First-principles data

1. Zn4Cu3Ru [No. 123], Ag_Zn, 1 out of 16: HSE06 density of states within about 0.4 eV of the Fermi level 0.252 states/eV per atom
2. Pt3Mo7W2 [No. 6]: HSE06 density of states within about 0.4 eV of the Fermi level 0.637 states/eV per atom